Computed values

RPBE//r2SCAN+rVV10 predicts that the etch step (*C)3CH + Cl(g) → (*C)3C• + HCl(g) (Cl• taking H) on fully hydrogen-covered diamond(111), a single H on each outermost C (0.88 nm² cell) (remark: not checked against measurements; the gas has taken charge in one state, which semilocal DFT tends to put too low; without the halogen atom's spin-orbit coupling) has a pre-reaction adsorption energy, negative for a bound state of -1.07 eV.
HSE06-D3(BJ)//r2SCAN+rVV10 predicts that the ligand transfer F* + B(NMe2)3 → NMe2* + BF(NMe2)2, which hands NMe2 to a top La atom (originally bonded to 9 F) on (0001) surface of LaF3 (1.33 nm² cell) (remark: not checked against measurements) has a pre-reaction adsorption energy, negative for a bound state of -0.97 eV.
HSE06-D3(BJ)//r2SCAN+rVV10 predicts that the reaction O-SiH(NMe2)2* + OH → O-SiH(NMe2)(OH)* + NMe2 (ligand's substitution by a radical; following O-H* + SiH(NMe2)3 → O-SiH(NMe2)2* + HNMe2; the grafted Si is bonded to one O of the surface) on α-cristobalite SiO2(101) at a hydroxyl coverage of 4.9 nm⁻² (one OH per silanol Si) (1.63 nm² cell) (remark: not checked against measurements; an electron probably moves, or a bond changes, on adsorption; the surface has already gained unpaired spins) has an adsorption energy prior to reaction (negative values indicate binding) of -1.87 eV.
ωB97M-V//r2SCAN+rVV10 predicts that the etch step *Al + *OH + HI(g) → *Al-I + H2O(g) (HI turning OH into H2O) on OH-terminated a-Al2O3, 7.2 OH/nm² (1.11 nm² cell) (remark: not checked against measurements; one patch of a glass that a learned potential made; the surface is metastable, as it has a lower form) has a pre-reaction adsorption energy, negative for a bound state of -0.41 eV and a reaction energy ΔE = E(separated products) − E(separated reactants), best site found of -0.44 eV.
r2SCAN+rVV10 gives the reaction Al(CH3)3(g) → Al(CH3)2* + CH3* (dissociative adsorption) at the two atoms of one dimer (bare Si and bare Si) on otherwise H-terminated 3C-SiC(001)-(2×1) surface (1.52 nm² cell) (remark: not checked against measurements) an adsorption energy prior to reaction, negative for binding of -1.22 eV and a product energy referenced to the separated reactants of -3.38 eV.
rev-vdW-DF2//r2SCAN+rVV10 gives the etch step *GeBr2 + HBr(g) → *GeBr2-Br + H (on 1 O) (HBr splitting its H-Br bond; once the site has reacted with 2 HBr) on clean rutile GeO2(110) surface (1.07 nm² cell) (remark: not checked against measurements; sensitive to the slab's thickness) a pre-reaction adsorption energy (negative = favorable) of -0.49 eV.
r2SCAN+rVV10 predicts that the reaction Al(CH3)3(g) → Al(CH3)2* + CH3* (dissociative adsorption; Al(CH3)2 goes to the Sb atom and CH3 to the Al atom) at two bonded surface atoms (bare Al and bare Sb) on clean (110) face of AlSb (1.61 nm² cell) (remark: not checked against measurements) has an adsorption energy prior to reaction, negative for binding of -1.21 eV and a product energy referenced to the separated reactants of -1.38 eV.
r2SCAN+rVV10 gives the reaction H2S(g) → SH* + H* (dissociative adsorption; SH goes to the In atom and H to the P atom) at two top atoms that face each other across a trough (bare In and bare P) on InP(110) (clean surface) (1.47 nm² cell) (remark: not checked against measurements) an adsorption energy prior to reaction (negative values indicate binding) of -0.89 eV and a final-state energy referenced to the separated reactants of -0.94 eV.
RPBE//r2SCAN+rVV10 gives the reaction GeCl4(g) → GeCl3* + Cl* (dissociative adsorption) at the two atoms of the upper terrace's last dimer (bare Si and bare Si) on otherwise H-passivated Si(001)-2×1 surface with rebonded SB steps (4.73 nm² cell) (remark: not checked against measurements) an adsorption energy prior to reaction, negative for binding of 0.26 eV and a product energy referenced to the separated reactants of -2.26 eV.
rev-vdW-DF2//r2SCAN+rVV10 predicts that the reaction N-H* + InMe3 → N-InMe2* + CH4 (first ligand exchange) on amorphous Si3N4 with 4.3 NH2 and 4.3 NH per nm² (1.16 nm² cell) (remark: not checked against measurements; one patch of a glass that a learned potential made) has an adsorption energy prior to reaction (negative values indicate binding) of -1.09 eV and a ΔE from infinitely separated reactants to infinitely separated products for the best of the sites tested of -1.64 eV.
RPBE//r2SCAN+rVV10 predicts that the ligand transfer O* + PF5 → O-PF4* + F*, which hands F to a top Mg atom (originally bonded to 5 O) on (100)-oriented MgO with a clean surface (1.41 nm² cell) (remark: not checked against measurements) has a pre-reaction adsorption energy, negative for a bound state of -1.49 eV.
rev-vdW-DF2//r2SCAN+rVV10 predicts that the reaction Al(CH3)3(g) → Al(CH3)2* + CH3* (dissociative adsorption) at the two atoms of one dimer (bare Ge and bare Ge) on otherwise H-covered Ge(001)-2×1 (2.56 nm² cell) (remark: not checked against measurements) has an adsorption energy prior to reaction, negative for binding of -0.68 eV and a product energy referenced to the separated reactants of -1.55 eV.
r2SCAN+rVV10 predicts that the etch step (*Si)GeF3 + HF(g) → *SiH + GeF4(g) (HF breaking the last Ge-Si back bond; once the site has reacted with 2 F2) on (100)-oriented Si0.5Ge0.5 with a 2×1 surface whose dimer atoms each carry one F (at the Ge that starts bonded to F at 1.70, F at 1.76, F at 1.76, F at 2.27 and Si at 2.37 Å, whose 2.37 Å bond breaks, 1.22 nm² cell) (remark: not checked against measurements; one random arrangement of the alloy) has a pre-reaction adsorption energy (negative = favorable) of -0.41 eV.
RPBE//r2SCAN+rVV10 gives the reaction WF6 → WF5* + F* (dissociative adsorption) on bare AlN(10-10) (0.93 nm² cell) (remark: not checked against measurements) an adsorption energy prior to reaction, negative for binding of -2.30 eV.
HSE06-D3(BJ)//r2SCAN+rVV10 gives the reaction O-H* + BCl3 → O-BCl2* + HCl (first ligand exchange) on hydroxylated monoclinic HfO2(-111), with 2.3 terminal OH and 2.3 bridging OH per nm² (1.31 nm² cell) (remark: not checked against measurements; includes a rearrangement of the surface; other bonds change too) an adsorption energy prior to reaction (negative values indicate binding) of -2.48 eV.
HSE06-D3(BJ)//r2SCAN+rVV10 predicts that the ligand transfer F* + TiCl4 → Cl* + TiFCl3, which hands Cl to a top Zr atom (originally bonded to 5 F and 3 O; already with 1 Cl in place of as many F) on fluorinated m-ZrO2(-111) with 18.0 F/nm² (1.33 nm² cell) (remark: not checked against measurements; the starting surface has a lower form; the surface is metastable, as it has a lower form) has a pre-reaction adsorption energy, negative for a bound state of -0.68 eV and a reaction energy to the adsorbed products, referenced to the separated reactants, excluding desorption of -0.40 eV.